First-principles data

rev-vdW-DF2//r2SCAN+rVV10 gives the etch step (*O)2SiF2 + PF3(g) → (*O)SiF3 + *OPF2 (PF3 breaking the Si-O back bond; once the site has reacted with 1 HF) on amorphous SiO2 with 4.1 OH per nm² (at the Si that starts bonded to F at 1.57, F at 1.58, O at 1.60 and O at 1.61 Å, whose 1.61 Å bond breaks, 1.45 nm² cell) (remark: not checked against measurements; one patch of a glass that a learned potential made; one site of one small amorphous model; the surface is metastable, as it has a lower form) an initial-state adsorption energy E_ad (negative for binding) of -0.52 eV, an energy of the product state with respect to the non-interacting reactants of -0.22 eV and a reaction energy ΔE at the best site identified (product minus isolated reactants) of -0.26 eV.